Calculated properties

Compound; Space group; Case; Functional; Remark; Result
NiAl; No. 221; In_Ni; RPBE; not checked against measurements; "formation energy relative to the most stable In site in the extreme Ni-rich limit, where a native defect has zero formation energy 2.52 eV; formation energy relative to the most stable In site in the extreme Al-rich limit, where a native defect has zero formation energy 0.71 eV; formation energy relative to the most stable In site, at the midpoint of the chemical potential range 1.62 eV"
CuAl2; No. 140; In_Cu; DFT-r2SCAN; not checked against measurements; "formation energy relative to the most stable In site in the extreme Cu-rich limit, where a native defect has zero formation energy 1.89 eV; formation energy relative to the most stable In site in the extreme Al-rich limit, where a native defect has zero formation energy 0.56 eV; formation energy relative to the most stable In site, at the midpoint of the chemical potential range 1.22 eV"
NiSi; No. 62; In_Ni; RPBE; not checked against measurements; "formation energy relative to the most stable In site in the extreme Ni-rich limit, where a native defect has zero formation energy 3.60 eV; formation energy relative to the most stable In site in the extreme Si-rich limit, where a native defect has zero formation energy 0.00 eV; formation energy relative to the most stable In site, at the midpoint of the chemical potential range 1.73 eV"